First-principles data

a free-standing (0001) film of 7 cation layers cut from wurtzite (P63mc) ZnO (2×2 cell, with 2 × (OH⁻ added on the positive face and H⁺ added on the negative face), doped with 2 N for O and 1 O vacancy per 36 Å² cell, dopants in the outermost cation layer at the polarization's positive face) was studied in one-shot HSE06 on r2SCAN+rVV10 orbitals and geometries (remark: not checked against measurements), where its solution energy (taking up NH3 and giving off H2O) equals 1.054 eV per N. a free-standing La2O3 (0001) thin film of 6 cation layers (hexagonal, P-3m1) (indexed on a 3.9 × 3.9 × 6.1 Å cell, 2×2 cell, bare, doped with 2 N for O and 1 O vacancy per 53 Å² cell, dopants in the middle layers) was studied in r2SCAN+rVV10 (remark: not checked against measurements), where its solution energy (taking up NH3 and giving off H2O) equals 3.968 eV per N and its magnitude of the change on doping in the vacuum-level step equals 0.45 eV. an isolated slab with 6 metal-atom layers built from bulk P21/c Hf0.5Zr0.5O2 in the (-111) orientation (Hf and Zr in alternate planes, with 2 H2O taken up on each face, doped with 2 N for O and 1 O vacancy per 44 Å² cell, dopants in the second cation layer at the face with the higher vacuum level before doping) was studied in one-shot HSE06 on r2SCAN+rVV10 orbitals and geometries (remark: not checked against measurements), where its solution energy (taking up NH3 and giving off H2O) equals 2.961 eV per N. Within PBEsol on r2SCAN+rVV10 geometries, an isolated slab with 6 metal-atom layers built from bulk P21/c ZrO2 in the (001) orientation ((2×1) supercell, clean surfaces, 2 N_O + 1 V_O per 54 Å², dopants in the outermost cation layer) (remark: not checked against measurements) is found to have a solution energy (taking up NH3 and giving off H2O) of 2.335 eV per N and a change on doping in the vacuum-level step (face near the dopants minus far face) of -0.66 eV. an isolated slab with 6 metal-atom layers built from bulk ferroelectric Pca21 HfO2 in the (010) orientation (polar axis c, 2×1 cell, bare, doped with 2 N for O and 1 O vacancy per 53 Å² cell, dopants in the middle layers) was studied in LDA on r2SCAN+rVV10 geometries (remark: not checked against measurements; the doped film is only metastable; includes a rearrangement of a face), where its solution energy (taking up NH3 and giving off H2O) equals 2.750 eV per N.